At the r2SCAN+rVV10 level, the reaction Zr(THF)* + 4 F* → Zr vacancy + ZrF4(THF)(g) at a top Zr atom (originally bonded to 6 F; already out on the surface, 6.4 Å from its lattice site) on surface-fluorinated monoclinic ZrO2(-111) (F coverage: 18.0 atoms/nm²) (surface: rebuilt, cell area: 1.33 nm²) (remark: not checked against measurements; includes a rearrangement of the surface; the surface has many rebuilt forms, and lower ones may exist; the surface is metastable, as it has a lower form) shows an E_des of the etch product of 3.08 eV.
At the level of a mean-field microkinetic model on RPBE//rev-vdW-DF2 (worse than guessing on published processes), Ir growth on Ir(111) by thermal ALD, half-cycle A: Ir(CH2CHCH2)(CO)3, half-cycle B: NH3 (doses: 10 Pa for 2 s then 100 Pa for 10 s, with 5 s purges) (remark: this model missed its lab check; the model has no sink for the precursor's carbon, so any that stays limits growth; no growth of Ir, with solid C favoured; that may be false, as this functional puts deposition too far uphill) shows a net Ir growth per cycle at 100 °C of 0.00 atoms/nm².
According to rev-vdW-DF2, the band of the antisymmetric C-H stretch of CH3 bonded to N (2 modes per cell) at the reacting site after the step O-HfCl3* + Me2NNH2 → O-HfCl2(NHNMe2)* + HCl (earlier: HfCl4 binds at O-H and loses Cl as HCl) on hydroxylated α-cristobalite SiO2(101) (single silanols, 4.9 OH/nm²) (1.6 nm² supercell) (remark: the product may have lower forms) has an average interatomic distance in the bonds that stretch of 1.097 Å.
According to r2SCAN+rVV10, an M-phase (P21/c) Hf0.5Zr0.5O2 (-111) film with 6 layers of metal ions and vacuum on both sides (Hf and Zr in alternate planes, with 2 H2O taken up on each face, doped with 1 Ti for Hf per 44 Å² cell, dopants in the second cation layer at the face with the higher vacuum level before doping) (remark: not checked against measurements; sensitive to the arrangement of H) has an average change in bond vectors upon doping, cation layer 1 counted from the side whose vacuum level is higher before doping of 0.04 Å, an average change in bond vectors upon doping, cation layer 2 counted from the side whose vacuum level is higher before doping of 0.08 Å, an average change in bond vectors upon doping, cation layer 3 counted from the side whose vacuum level is higher before doping of 0.03 Å, an average change in bond vectors upon doping, cation layer 4 counted from the side whose vacuum level is higher before doping of 0.01 Å, an average change in bond vectors upon doping, cation layer 5 counted from the side whose vacuum level is higher before doping of 0.00 Å and an average change in bond vectors upon doping, cation layer 6 counted from the side whose vacuum level is higher before doping of 0.01 Å.
According to ωB97M-V/SMD//B3LYP-D4, the oxidative reaction of the HO2⁻ ion with the Ge–Ge linkage of GeH2(GeH3)–GeH3 (a molecular model of germanium) in aqueous medium (concerted oxidation with 4 additional explicit waters, etchant concentration 1 mol L⁻¹) (remark: this method missed its lab check; probably too high, as this functional overestimates saddles with a long O-O bond; ωB97M-V's barriers for Ge and SiGe are far above those from measured etch rates) has an electronic part (gas phase) of the Gibbs activation barrier at 25 °C of -3.1 kJ/mol, an implicit solvation contribution to the free energy barrier at 25 °C of 77.8 kJ/mol, a zero-point correction to the Gibbs free energy barrier at 25 °C of 1.0 kJ/mol, a thermal enthalpy part of the Gibbs energy barrier at 25 °C of 3.8 kJ/mol and an entropic component of the activation free energy (−TΔS, 25 °C) of 43.8 kJ/mol.
At the r2SCAN+rVV10//rev-vdW-DF2 level, the reaction Cu(hfac)(cod)* → Cu(cod)* + hfac* on Al-terminated θ-CuAl2(001) precovered with 15.9 Al per nm² (1.83 nm² cell, cod: 1,5-cyclooctadiene, hfac: hexafluoroacetylacetonate) (remark: the same calculation in rev-vdW-DF2 missed its lab check on clean surfaces' barriers; the saddle has no imaginary mode on a rigid slab) shows an ETS relative to the gas-phase reactant of -2.92 eV.
According to r2SCAN, the O–O complex (O_i–O_i) in A-type La2O3 (charge state -2, at the O site with 6 La neighbors at 2.73 Å) (remark: such values missed their lab check) has an initial-state O 1s core-level binding energy shift relative to the pristine crystal for an atom 1.6 Å from the defect center of -0.27 eV, an initial-state ΔEB(O 1s), defective minus perfect crystal, for a single atom 2.4 Å from the defect centre (lower signed value of 2 site types there) of -1.19 eV, an initial-state O 1s core-level shift (CLS, binding-energy scale) from pristine bulk for one atom in the shell 2.4 Å from the defect center, higher in value of the shell's 2 site classes of 2.12 eV, an initial-state O 1s core-level binding energy shift relative to the pristine crystal for an atom 2.9 Å from the defect center of -0.31 eV, an initial-state O 1s core-level binding energy shift relative to the pristine crystal for an atom 3.0 Å from the defect center of -0.21 eV and an initial-state O 1s core-level binding energy shift relative to the pristine crystal for an atom 3.1 Å from the defect center of 2.24 eV.
According to PBEsol, the wurtzite polymorph of GaN with P substituting for 8.33 of every 100 anions (no external stress, supercell composition Ga48P4N44, one polar domain) (remark: the same calculation in r2SCAN+rVV10 missed its lab check) has a piezoelectric tensor component d33 of 2.6 pm/V, a piezoelectric tensor component d31 of -1.3 pm/V, a piezoelectric tensor component d15 of -2.9 pm/V and an effective piezoelectric coefficient d33,f of a clamped film along c of 1.95 pm/V.